Computed values

ωB97X-D3(BJ) gives the gas-phase reaction Hf(N(CH3)2)3Cp + cyclo[NHSiH2NHSiH2] → Hf(cyclo[NSiH2NHSiH2])(N(CH3)2)3 + CpH (second reactant: a molecular model of a silazane ring of two Si; surface modeled: silicon nitride) a newly formed Hf–N bond distance in product 1 of 2.07 Å, a Mayer bond order of the new Hf-N bond in the first product of 0.97, a charge on Hf in the first product from Hirshfeld population analysis of 0.72 e, a r(H–C) for the bond formed in the second product of 1.11 Å and a H–C Mayer bond order in the second product (new bond) of 0.92.
ωB97X-D3(BJ) predicts that the reactant complex of the gas-phase reaction Hf(N(CH3)2)4 + Si(NH2)4 → Hf(NHSi(NH2)3)(N(CH3)2)3 + HN(CH3)2 (singlet; second reactant: a molecular model of an amino group; surface modeled: silicon nitride) has a Hf–N separation for the bond that undergoes scission in the reaction of 2.33 Å, a bond order (Mayer) of the Hf–N bond broken on going from reactants to products of 0.46, a H–N separation for the bond that undergoes scission in the reaction of 1.01 Å, a bond order (Mayer) of the H–N bond broken on going from reactants to products of 0.92, a Hf–N distance (bond formed in the reaction) of 2.42 Å and a MBO(Hf–N) for the bond formed during the reaction of 0.39.
ωB97X-D3(BJ) gives the gas-phase reaction Hf(N(CH3)2)3Cp + cyclo[NHSiH2NHSiH2] → Hf(cyclo[NSiH2NHSiH2])(N(CH3)2)2Cp + HN(CH3)2 (second reactant: a molecular model of a silazane ring of two Si; surface modeled: silicon nitride) a newly formed Hf–N bond distance in product 1 of 2.07 Å, a Mayer bond order of the new Hf-N bond in the first product of 0.98, a charge on Hf in the first product from Hirshfeld population analysis of 0.65 e, a r(H–N) for the bond formed in the second product of 1.01 Å and a H–N Mayer bond order in the second product (new bond) of 0.98.
ωB97X-D3(BJ) gives the gas-phase reaction Hf(CH3O)(MeCp)2(CH3) + Si(NH2)4 → Hf(NHSi(NH2)3)(CH3O)(MeCp)2 + CH4 (second reactant: a molecular model of an amino group; surface modeled: silicon nitride) a newly formed Hf–N bond distance in product 1 of 2.09 Å, a Mayer bond order of the new Hf-N bond in the first product of 1.02, a charge on Hf in the first product from Hirshfeld population analysis of 0.60 e, a r(H–C) for the bond formed in the second product of 1.10 Å and a H–C Mayer bond order in the second product (new bond) of 1.00.
ωB97X-D3(BJ) gives the gas-phase reaction Hf(CH3O)(MeCp)2(CH3) + SiH3NHSiH3 → Hf(N(SiH3)2)(MeCp)2(CH3) + CH3OH (second reactant: a molecular model of an imide bridge; surface modeled: silicon nitride) a newly formed Hf–N bond distance in product 1 of 2.10 Å, a Mayer bond order of the new Hf-N bond in the first product of 0.83, a charge on Hf in the first product from Hirshfeld population analysis of 0.57 e, a r(H–O) for the bond formed in the second product of 0.96 Å and a H–O Mayer bond order in the second product (new bond) of 0.98.
ωB97X-D3(BJ) predicts that the gas-phase reaction HfI4 + cyclo[NHSiH2NHSiH2] → Hf(cyclo[NSiH2NHSiH2])I3 + HI (second reactant: a molecular model of a silazane ring of two Si; surface modeled: silicon nitride) has a newly formed Hf–N bond distance in product 1 of 1.96 Å, a Mayer bond order of the new Hf-N bond in the first product of 1.21, a charge on Hf in the first product from Hirshfeld population analysis of 0.52 e, a r(H–I) for the bond formed in the second product of 1.61 Å and a H–I Mayer bond order in the second product (new bond) of 0.99.
ωB97X-D3(BJ) predicts that gaseous Hf(NMe2)4 (name: tetrakis(dimethylamido)hafnium (TDMAH)) has a distance from the hafnium centre to a ligand nitrogen atom of 2.047 Å, a smallest angle between two Hf–N bonds at the same Hf atom of 109 deg and a largest N–Hf–N bond angle of 110 deg.
ωB97X-D3(BJ) predicts that the reactant complex of the gas-phase reaction Hf(N(CH3)2)3Cp + SiH3OH → Hf(N(CH3)2)2(OSiH3)Cp + HN(CH3)2 (singlet; second reactant: a molecular model of a lone silanol, in its smallest model; surface modeled: silica) has a Hf–N separation for the bond that undergoes scission in the reaction of 2.07 Å, a bond order (Mayer) of the Hf–N bond broken on going from reactants to products of 1.07, a H–O separation for the bond that undergoes scission in the reaction of 0.96 Å, a bond order (Mayer) of the H–O bond broken on going from reactants to products of 0.93, a Hf–O distance (bond formed in the reaction) of 2.26 Å and a MBO(Hf–O) for the bond formed during the reaction of 0.37.
ωB97X-D3(BJ) predicts that the transition state of the gas-phase silylation Hf(N(CH3)2)4 + SiH4 → Hf(N(CH3)2)3(SiH3) + HN(CH3)2 (singlet path) has a length of the Hf-N bond being cleaved of 2.20 Å, a MBO of the breaking Hf–N bond of 0.58, a length of the H-Si bond being cleaved of 1.85 Å, a MBO of the breaking H–Si bond of 0.50, a length of the forming Hf–Si bond of 3.03 Å and a Mayer bond order (MBO) of the Hf–Si bond being formed of 0.41.
ωB97X-D3(BJ) predicts that gaseous Hf(NMe2)(OEt)⁺ (doublet, cation of: (dimethylamido)(ethoxo)hafnium) has an interatomic distance d(Hf-N) of 1.957 Å, an interatomic distance d(Hf-O) of 1.841 Å and an angle between the Hf–N and Hf–O bonds of 109 deg.
ωB97X-D3(BJ) gives gaseous Hf(NHMe)(OMe)3⁻ (doublet, anion of: trimethoxo(methylamido)hafnium) (remark: the ion is at best metastable) an interatomic distance d(Hf-N) of 2.084 Å, a smallest hafnium–oxygen internuclear separation (central atom to ligand) of 1.982 Å, a longest Hf–O distance from the central atom to a ligand of 2.002 Å, a smallest ∠(N–Hf–O) of 91 deg, a maximum bond angle θ(N-Hf-O) of 117 deg and a smallest angle between two Hf–O bonds at the same Hf atom of 95 deg.
ωB97X-D3(BJ) gives the reactant complex of the gas-phase reaction Hf(N(CH3)2)4 + SiH3NHSiH3 → Hf(N(SiH3)2)(N(CH3)2)3 + HN(CH3)2 (singlet; second reactant: a molecular model of an imide bridge; surface modeled: silicon nitride) a Hf–N separation for the bond that undergoes scission in the reaction of 2.22 Å, a bond order (Mayer) of the Hf–N bond broken on going from reactants to products of 0.56, a H–N separation for the bond that undergoes scission in the reaction of 1.02 Å, a bond order (Mayer) of the H–N bond broken on going from reactants to products of 0.88, a Hf–N distance (bond formed in the reaction) of 2.37 Å and a MBO(Hf–N) for the bond formed during the reaction of 0.41.
ωB97X-D3(BJ) predicts that gaseous Hf(NEt2)2⁻ (doublet, anion of: bis(diethylamido)hafnium) (remark: more diffuse functions might bind the anion more) has a distance from the hafnium centre to a ligand nitrogen atom of 2.119 Å and a ∠N–Hf–N of 128 deg.
ωB97X-D3(BJ) gives gaseous Hf(NMe2)3⁻ (singlet, anion of: tris(dimethylamido)hafnium) (remark: more diffuse functions might bind the anion more) a distance from the hafnium centre to a ligand nitrogen atom of 2.074 Å, a smallest angle between two Hf–N bonds at the same Hf atom of 119 deg and a largest N–Hf–N bond angle of 120 deg.
ωB97X-D3(BJ) predicts that gaseous Hf(NCO)⁺ (singlet, cation of: (isocyanato)hafnium) has an interatomic distance d(Hf-N) of 1.894 Å.
ωB97X-D3(BJ) predicts that the gas-phase reaction HfCl4 + Si(NH2)(OSiH3)3 → Hf(NH2)Cl3 + SiCl(OSiH3)3 (second reactant: a molecular model of an amino group on oxide; surface modeled: silicon oxynitride) has a newly formed Hf–N bond distance in product 1 of 2.00 Å, a Mayer bond order of the new Hf-N bond in the first product of 1.21, a charge on Hf in the first product from Hirshfeld population analysis of 0.70 e, a r(Si–Cl) for the bond formed in the second product of 2.06 Å, a Si–Cl Mayer bond order in the second product (new bond) of 1.12 and a reaction-site Si charge in product 2 (Hirshfeld partitioning) of 0.57 e.